Simulation summary

Task: estimate the HSE06+D3 result for an isolated sheet of PSi in R3m (4-layer stack).
Answer: mean nearest-neighbour distance 2.253 Å, thickness d from the bottommost to the topmost atom 27.79 Å and average interlayer spacing 7.812 Å

Task: estimate the HSE06 result for ordered Sn₀.₂₅Si₀.₇₅O₂ in P4̄m2.
Answer: effective mass of electrons 0.71 m_0

Q: What does HSE06 give for the AlSc₂Y(110) surface in P4mm (11.7 Å thick layer)?
A: The calculated band gap E_g is 0.00 eV.

Q: What does r2SCAN give for CrCs₄S₂Se₂ in C2?
A: The maximum site-projected spin moment is 2.159 Bohr magnetons and the formation energy referenced to the I4̄2m phases of Cs₄CrSe₄ and Cs₄CrS₄ is -0.067 meV per atom.

Q: What does LDA give for the AsB₄PSb₂(112̄0) surface in R3m (8.7 Å thick layer) (remark: doubtful: it includes the strain energy of another functional's geometry)?
A: The surface energy per unit area is 1.48 J/m².

Q: What does r2SCAN give for the neutral point defect V_{Pt} in LaO₆PtSb in P312 (simulation box of 54 atoms)?
A: The total magnetic moment per cell is 4 Bohr magnetons and the maximum site-projected spin moment is 0.346 Bohr magnetons.

Task: estimate the PET-OMat-S (machine-learned potential) result for Pt₄Sc₅Zn in P4/mmm.
Answer: B_0 118 GPa

Q: What does r2SCAN give for the neutral point defect V_{In} in AuCu₂In in I4̄m2 (relative to the pure elements, supercell of 36 atoms)?
A: The formation enthalpy is 1.13 eV.

Task: estimate the HSE06 result for AsGaNi₅ in P4/mmm.
Answer: calculated band gap E_g 0.00 eV

Q: What does SevenNet-l3i5 (machine-learned potential) give for the neutral point defect V_{O} (site 1 of 4) in O₉Sr₂Ta₅ in P4/mmm (relative to the pure elements, supercell of 32 atoms)?
A: The formation enthalpy is 5.50 eV.

Task: estimate the PBEsol result for a neutral Cr-on-Fe antisite (next to 1 Cr, 3 Fe and 8 Ni) in CrFe5Ni6 in C2/m (24-atom cell, from the pure elements) (remark: doubtful).
Answer: formation enthalpy 0.37 eV

Task: estimate the PBEsol result for the neutral point defect Fᵢ in ordered Cd₀.₃₇₅Hg₀.₁₂₅Zn₀.₅S in Pm (simulation box of 32 atoms).
Answer: calculated largest energy gap near the Fermi level 1.140 eV and calculated energy of the lowest unoccupied state relative to the highest occupied state 0.000 eV

Task: estimate the PBEsol result for GdIn in R3̄m.
Answer: DOS spin polarization near E_F -62.94 % and maximum site-projected spin moment 7.040 Bohr magnetons

Task: estimate the HSE06 result for Mg2RuGa3 in R-3m.
Answer: near-Fermi-level density of states (DOS, window half-width ≈ 0.4 eV) 0.318 states/eV per atom

Task: estimate the PET-OMat-S (machine-learned potential) result for AuNiSn₆ in R3̄.
Answer: G_VRH 16.49 GPa, polycrystalline Young's modulus (Hill) 45.15 GPa, second-order elastic constant C11 88.63 GPa, second-order elastic constant C12 58.44 GPa, second-order elastic constant C13 44.28 GPa and second-order elastic constant C33 63.38 GPa

Q: What does MACE-MPA-0 (machine-learned potential) give for ordered Mo₀.₅W₀.₅Ru₃Ge₄ in R3?
A: The G_VRH is 84.47 GPa, the polycrystalline Young's modulus (Hill) is 218.1 GPa, the second-order elastic constant C11 is 280.7 GPa, the second-order elastic constant C12 is 111.9 GPa, the second-order elastic constant C13 is 105.1 GPa and the second-order elastic constant C33 is 369.4 GPa.

Q: What does SevenNet-l3i5 (machine-learned potential) give for the (100) surface of KIO2F2 in Pca21 (12.4 Å film)?
A: The surface energy per unit area is 0.23 J/m².

Q: What does HSE06 give for the (010) surface of Ge5Si in P21/m (8.0 Å film, hydrogen-capped)?
A: The centre-to-centre vertical distance between the film's highest and lowest atoms other than hydrogen is 5.965 Å and the closest contact distance among atoms other than hydrogen is 2.388 Å.

Task: estimate the HSE06 result for the point defect Y_{La} in LaP₂Rh₂ in Cmme (1/6 substitution).
Answer: near-Fermi-level density of states (DOS, window half-width ≈ 0.4 eV) 0.315 states/eV per atom

Task: estimate the PBE0 result for Mg₃MnN₃ in Cmcm.
Answer: calculated largest energy gap near the Fermi level 2.414 eV, calculated energy of the lowest unoccupied state relative to the highest occupied state 2.414 eV and maximum site-projected spin moment 1.821 Bohr magnetons

Task: estimate the LDA result for a neutral Ti vacancy in TiNb2Ge2 in P4/mbm (30-atom cell).
Answer: near-Fermi-level density of states (DOS, window half-width ≈ 0.4 eV) 0.501 states/eV per atom

Q: What does HISS give for the Ge₂SiTi₃Zr₃(101̄0) surface in P6̄2m (6.1 Å thick layer)?
A: The work function φ is 3.54 eV.

Task: estimate the PBEsol result for the (010) surface of LaBiO2Se in P21/m (6.1 Å film).
Answer: surface energy per unit area 0.70 J/m²

Q: What does PBEsol+SOC give for the point defect Gd_{Sc} in delafossite CuO₂Sc in R3̄m (1/7 substitution)?
A: The total magnetic moment per cell is 6.954 Bohr magnetons, the maximum site-projected spin moment is 6.705 Bohr magnetons and the maximum absolute local orbital moment is 0.024 Bohr magnetons.

Q: What does r2SCAN give for Fe₅Ni₂Pd₂Pt in P4mm?
A: The cell length a is 2.658 Å and the unit-cell parameter c is 18.11 Å.

Task: estimate the r2SCAN result for the CdPb₃S₂Se₂(112̄0) surface in R3̄m (4.2 Å thick layer).
Answer: surface energy per unit area 0.20 J/m²

Q: What does BEEF-vdW give for the Bi₂Ca₆Pd(101̄0) surface in P6̄2m (21.7 Å thick layer)?
A: The near-Fermi-level density of states (DOS, window half-width ≈ 0.2 eV) is 0.638 states/eV per atom.

Task: estimate the PBEsol+D3 result for an isolated sheet of Al₂B₄N₅P in R3 (thickness 1 layer) (remark: doubtful).
Answer: electron affinity 3.63 eV

Q: What does vdW-DF-cx give for the neutral point defect Mg_{Ga} in AlGaMgO₄ in Cm (simulation box of 28 atoms)?
A: The total magnetic moment per cell is 0.999 Bohr magnetons and the maximum site-projected spin moment is 0.233 Bohr magnetons.

Task: estimate the r2SCAN+rVV10 result for the Ni₂PtSn₄(0001) surface in R3̄m (8.9 Å thick layer).
Answer: near-Fermi-level density of states (DOS, window half-width ≈ 0.2 eV) 0.506 states/eV per atom

Task: estimate the PBEsol result for Pt substituting for Rh in V6RhCu in Pm-3 (1 in 4).
Answer: substitutional energy -0.47 eV

Task: estimate the PBEsol result for Nb5Pd4Au in P4/mmm.
Answer: average volume per atom 16.0 Å³/atom